Computed values

monoclinic ZrO$_2$, N-for-O substitution complexed with a H interstitial, charge 0, on the O site with 3 Zr at 2.05 to 2.16 Å, atom: Zr with 6 O at 2.09 to 2.23 Å, 1 N at 2.13 Å and 1 H at 2.39 Å, 2.1 Å from the defect by HSE06 ΔSCF on r2SCAN geometries (remark: such values missed their lab check, which had only other elements) -> Zr 3d binding energy shift with respect to the pristine bulk -0.26 eV
HfZrO$_4$ in #7, Cu-for-Hf substitution, polar orthorhombic phase, Hf and Zr in alternate (001) planes, charge -3, atom: Zr with 7 O at 2.06 to 2.28 Å, 3.2 Å from the defect by HSE06 ΔSCF on r2SCAN geometries (remark: such values missed their lab check, which had only other elements) -> Zr 3d binding energy shift with respect to the pristine bulk -0.74 eV
o-Hf$_{0.5}$Zr$_{0.5}$O$_2$(100) on a-SiO$_2$, Zr atom (bonded to 6 O at 2.04 to 2.36 Å; 2.1 Å from the defect's centre; 6.3 Å into the orthorhombic Hf0.5Zr0.5O2 from the interface) at an O vacancy (charge 0; 5.7 Å into the orthorhombic Hf0.5Zr0.5O2 from the interface) in a stack by r2SCAN ΔSCF on HSE06 geometries (remark: atoms' shifts narrowly missed their lab check; one small model of the interface; the alloy is an ordered stand-in) -> ΔBE (Zr 3d, same atom, with defect minus without) -0.95 eV
quartz (SiO$_2$) in #154, Zr-for-Si substitution complexed with a F interstitial, charge -1, atom: Zr with 4 O at 1.97 to 2.02 Å and 1 F at 2.01 Å, part of the defect by HSE06 ΔSCF on r2SCAN geometries (remark: such values missed their lab check, which had only other elements) -> Zr 3d binding energy minus that of zirconium substituting for silicon in charge state 0 -1.29 eV
amorphous ZrO2 on amorphous SiO2, Zr atom (bonded to 7 O at 2.00 to 2.61 Å; 5.8 Å into the amorphous ZrO2 from the interface) in a stack by PBEsol ΔSCF on HSE06 geometries (remark: atoms' shifts narrowly missed their lab check; one small model of the interface) -> Zr 3d BE shift (reference: mean peak position inside the amorphous ZrO$_2$ film) 0.24 eV, initial-state component of the zirconium 3d chemical shift from the mean peak position inside the amorphous ZrO$_2$ 0.29 eV, screening contribution to the Zr 3d binding energy shift relative to the average in the amorphous ZrO$_2$ interior -0.05 eV
m-phase ZrO$_2$(010) film between TiN(001) contacts with 5.5 added oxygen atoms per square nanometer, Zr atom (bonded to 8 O at 2.08 to 2.51 Å; 2.1 Å from the defect's centre; 3.1 Å into the monoclinic ZrO2(010) from the electrode's outer plane) at an O vacancy (2.0 Å into the monoclinic ZrO2(010) from the electrode's outer plane) in a stack by PBEsol ΔSCF on r2SCAN geometries (remark: atoms' shifts narrowly missed their lab check; one small model of the interface; includes a wider rearrangement of the stack; atoms move off their sites; the defect has rebonded away from its first site; a final state screened by an electron from the metal, up to 1 eV under the poorly screened one; the shift's zero is unsure by a few tenths of an eV) -> ΔE$_B$(Zr 3d) with respect to the mean E$_B$ 3 to 5.5 Å from the metal in monoclinic ZrO$_2$(010) without the defect 0.13 eV, initial-state component of the Zr 3d CLS vs. the mean line in pristine m-ZrO$_2$(010) at 3–5.5 Å from the metal 0.43 eV, final-state relaxation contribution to the Zr 3d binding energy shift relative to the average for atoms 3 to 5.5 Å from the metal in pristine monoclinic ZrO$_2$(010) -0.30 eV